Simulation summary

compound	system	functional	remark	result
a shorted capacitor of wurtzite Al0.67Sc0.33N (0001) between Ru-ended RuAl(001) electrodes	8 cation planes thick, ordered alloy with zigzag chains of the rarer cation, CsCl-type RuAl strained to fit the film, abrupt single-domain model, polarized from bottom to top, with one N moved from the film's outermost layer into the electrode at the top interface, one per 83 Å², neutral cell, planes counted from the interface that the polarization points away from	r²SCAN+rVV10	not checked against measurements; the electrode is strained by up to 5.5%	cation–anion polar displacement along the film normal in cation plane 7 0.44 angstrom; cation–anion polar displacement along the film normal in cation plane 8 0.53 angstrom
RhAl(001)/KNbO3(001)/RhAl(001) capacitor (P4mm film, Rh-terminated electrodes) under short-circuit boundary conditions	16 cation layers, NbO2 below, KO above, CsCl-type RhAl lattice-matched to the film, abrupt interfaces, monodomain, polarization oriented toward the top interface, numbering from the bottom interface (P points away from it)	r²SCAN+rVV10	not checked against measurements; the electrode is strained by up to 5.6%	cation–anion polar displacement along the film normal in cation plane 7 0.15 angstrom; cation–anion polar displacement along the film normal in cation plane 8 0.10 angstrom; cation–anion polar displacement along the film normal in cation plane 9 0.15 angstrom; cation–anion polar displacement along the film normal in cation plane 10 0.10 angstrom; cation–anion polar displacement along the film normal in cation plane 11 0.15 angstrom; cation–anion polar displacement along the film normal in cation plane 12 0.10 angstrom